First-principles data

When the (001) surface of RuCo5 (P2/m) (6.2 Å film) is calculated with PET-OMat-S (machine-learned potential), the E_surf is 2.20 J/m2.
When vanadium replacing W in WSBr (F-43m, cubic) (1 of 8 replaced) is calculated with BLYP (remark: doubtful: it includes the strain energy of another functional's geometry), the substitutional energy is -1.18 eV.
When a (11-20)-oriented HgZnTe2 surface (P3m1, trigonal) (9.0 Å thick) is calculated with hybrid DFT (HSE06), the calculated E_g (direct) is 1.876 eV.
When a (110)-oriented CoAg surface (P4/nmm, tetragonal) (7.7 Å thick) is calculated with DFT (PBEsol), the WF is 4.56 eV.
When NaOH (Cmcm) is measured, the formation enthalpy is -425.61 kJ/mol (298.15 K). When monoclinic NaOH is calculated with AM05 (remark: doubtful), the enthalpy of formation is -1.36 eV per atom.
We ran SevenNet-0 (machine-learned potential) on the (010) surface of CoAg2Cu (C2/m) (5.4 Å film) and found that its E_surf is 1.15 J/m2.
When a neutral vacancy on the Hg sublattice (V_Hg) in stannite-type Cu2HgSiTe4 (32 atoms per supercell, pure elements as reference) is calculated with DFT (PBE), the E_form is 0.84 eV.
When Ta replacing Sn (Ta_Sn) in SnSSe (P-3m1, trigonal) (doped with 12.5% tantalum, biaxially strained by -0.8% in the ordered crystal's own (0001) plane) is calculated with r2SCAN+D3(BJ)-ATM (remark: doubtful: the moment doesn't fit the electron count, so bands are partly filled on this k-mesh), the net spin magnetization integrated over the cell is 0.555 Bohr magnetons and the max. atomic spin moment m_s is 0.142 Bohr magnetons.
When a two-dimensional crystal of AlInGa4Se6 is calculated with PBE+D3 (remark: doubtful), the EA is 4.02 eV.
When In2Ga2AsN3 (Fmm2, orthorhombic) is calculated with revPBE (remark: doubtful: it includes the strain energy of another functional's geometry), the enthalpy of formation is 0.02 eV per atom.
Experiment gives Si0.5Ge0.5 (alloy, amorphous) an optical gap of 1.45 eV (film, hydrogenated a-Si,Ge:H, about 50 at.% Ge, glow discharge, Tauc plot). We ran DFT-LDA on SiGe (Ama2) and found that its calculated energy band gap is 0.34 eV.
When As replacing Ge (As_Ge) in Ca4SiGe (P4/mmm, tetragonal) (1 of 4 replaced) is calculated with DFT (PBEsol), the substitutional energy is -1.20 eV.
We ran AM05 on a (111) surface slab of Au (thickness ~12 Å, Cu replacing the outermost Au atoms) and found that its WF is 4.57 eV.
We ran DFT-LDA on Si replacing Sb (Si_Sb) (next to 6 Se) in a sheet of Sb2Se2Te (7.14% Si-doped, at an in-plane biaxial strain of -1.6%) and found that its geometric thickness (center to center of the outermost atoms) is 7.003 Å, its mean dopant–neighbour distance over the 6 closest atoms is 2.616 Å and its per-atom area change ΔA/A_0 is 0.000 %.
We ran DFT-LDA on the (010) surface of Ga3AlN3P (Cm) (8.3 Å film) and found that its EA is 4.12 eV.
When MoS2 (P63/mmc) is measured, the electron mass is 0.85 m_e (approximate, electron-doped surface layer, density of order 1e13 cm-2, ARPES). We ran non-SCC DFTB+LJ (tight binding) on 3R-MoS2 and found that its CBM effective mass is 0.90 m_0.
We ran DFT (PBE) on B4Sb3As (P-43m) and found that its volume is 17.3 Å^3/atom.
When Sn2Ge6S3Se5 (Pm) is calculated with rSCAN, the direction-averaged hole mass m_h (harmonic mean) is 0.342 m_0.
We ran PBE+D3(BJ) on Mg2SnZn3S3Se3 (P31m, trigonal) and found that its calculated energy band gap is 1.07 eV.
We ran DFT (PBEsol) on Ru3Ni (Pmmm) and found that its unit-cell edge length a is 2.641 Å, its lattice parameter b is 3.706 Å, its unit-cell parameter c is 5.183 Å, its mass per unit volume is 11.85 g/cc, its mean distance to the closest neighbouring atom is 2.553 Å and its minimum nearest-neighbour distance is 2.514 Å.
We ran PET-OMat-S+D3(BJ) (machine-learned potential) on Ga2Al3P2As3 (Imm2, orthorhombic) and found that its lowest optical phonon frequency at Γ (imaginary shown as negative) is 63.92 1/cm.
We ran DFT (r2SCAN) on PtNiGeSi (P4mm, tetragonal) (remark: doubtful: it includes the strain energy of another functional's geometry) and found that its enthalpy of formation is -0.32 eV per atom.
When a (110)-oriented NaLiSe surface (F-43m, cubic) (4.6 Å thick) is calculated with DFT (PBE) (remark: doubtful: the cells may differ in a second way, such as a distortion that only some of them made, so their differences needn't come from the stated change), the EA is 1.95 eV.
When the (100) surface of Ni2GeSi (P21) (4.6 Å film) is calculated with DFT (PBEsol), the mean distance to the closest neighbouring atom is 2.329 Å, the separation of the film's two opposite outermost atomic planes is 3.196 Å and the minimum nearest-neighbour distance is 2.271 Å.
When SnGe5Si10 (P1) is calculated with DFT (PBE), the volume is 22.3 Å^3/atom.
When TaWO4 (I41md) is calculated with DFT (PBEsol), the enthalpy of formation is -2.34 eV per atom.
When W2GeSi3 (Amm2, orthorhombic) is calculated with PBE+rVV10L (remark: doubtful: it includes the strain energy of another functional's geometry), the enthalpy of formation is -0.25 eV per atom.
When a (001)-oriented Li2HOI surface (Pnma, orthorhombic) (13.0 Å thick) is calculated with DFT (PBEsol), the calculated energy band gap is 3.85 eV.
We ran HSE06@PBE on the (110) surface of AgGaTe2 (I-42d) (4.4 Å film) and found that its EA is 3.46 eV.
When neutral C in an interstitial position (C_i) in A15 Nb3Ge (32-atom cell, Nb-rich growth conditions) is calculated with DFT (PBEsol), the E_form is 1.19 eV.
When a neutral vacancy on the Na sublattice (V_Na) in NaZnAs (P4/nmm, tetragonal) (24 atoms per supercell, pure elements as reference) is calculated with DFT (PBE) (remark: doubtful: it includes the strain energy of another functional's geometry), the E_form is 1.12 eV.
When Hg replacing In (Hg_In) in CdInAlO4 (R3m, rhombohedral) ((0001) biaxial strain ε_∥ = +1.5% (ordered-cell indexing), 1 of 4 sublattice sites) is calculated with DFT (r2SCAN), the calculated largest energy gap near the Fermi level is 1.020 eV and the calculated E_gap (HOMO-LUMO) is 0.000 eV.